| Compound | Symmetry | System | Method | Remark | Result |
|---|---|---|---|---|---|
| gas-phase dissociative electron attachment e⁻ + SiEt(OMe) → Si(OMe) + C2H5⁻ | - | - | ωB97M-V//ωB97X-D3(BJ) | not checked against measurements | thermodynamic threshold (T = 0 K) 3.25 eV |
| clean (110) surface of GaAs | - | neutral Sb atom on As's site, 1.35 nm² cell | ωB97M-V//r2SCAN+rVV10 | r2SCAN+rVV10 missed its lab check | segregation energy, 6th atomic layer → first (top) atomic layer (negative = favourable) -0.34 eV; E$_{seg}$(6→2), negative = favourable -0.04 eV; segregation energy from the 6th to the 3rd atomic layer, negative if favorable -0.08 eV; energy change on moving the atom from the sixth to the fourth layer -0.01 eV |
| isolated system of one neutral germanium atom and one neutral tantalum atom | - | lowest electronic state found, relative to the separate atoms | scalar-relativistic Hartree-Fock | not checked against measurements; lacks spin-orbit coupling, which matters here | potential energy of interaction with the atoms 1 Å apart 180.0 eV; potential energy of interaction with the atoms 1.1 Å apart 114.9 eV; potential energy of interaction with the atoms 1.2 Å apart 74.20 eV; potential energy of interaction with the atoms 1.3 Å apart 48.52 eV; potential energy of interaction with the atoms 1.4 Å apart 32.15 eV; potential energy of interaction with the atoms 1.5 Å apart 21.01 eV |
| Si2N2O | Cmc21 | vacancy of O next to interstitial H, charge -2, spin 1/2, about C1 symmetry, nucleus: Si with 1 H at 1.56 Å, 3 N at 1.89 to 2.03 Å and 1 Si at 2.29 Å, with the most spin | r2SCAN on HSE06 geometries | - | spin-up minus spin-down electron count in the atom's Voronoi cell 0.316 electrons |
| gas-phase formation of GeCl$_3$SiCl$_3$ and HCl from GeCl$_4$ and SiHCl$_3$ by silylation | - | - | CCSD(T)//ωB97X-D3(BJ) | not checked against measurements; its basis overbinds saddles with such heavy atoms, so the barrier is probably too low | enthalpy of activation at 298 K (singlet pathway, from separated reactants) 275.8 kJ mol⁻¹ |
| MnP-type NiSi | - | oxygen at an interstitial site (O$_{\mathrm{i}}$), in the lowest form on its migration path | DFT (r2SCAN) | a rival form or path lies close; not checked against measurements | trace of the relaxation volume tensor 12.2 Å³ |
| TS for inward diffusion of H at Ru(0001) | - | the most weakly bound atom of an adsorbed layer of 15.7 H atoms/nm² (9 per cell), with the others left on the surface, between its most stable site up to 2.15 Å deep and that 2.15 to 4.3 Å deep | rev-vdW-DF2 | - | maximum host displacement Δr$_{max}$ due to all H atoms in the cell 0.11 Å; elastic energy stored in the cell's host lattice by all its hydrogen atoms 0.48 eV |
| freestanding monolayer h-BN with Ti substituted at the B site | - | - | hybrid DFT (HSE06) | depends on the cell's size; not checked against measurements | formation energy when neutral (from hcp Ti and α-B) 3.35 eV |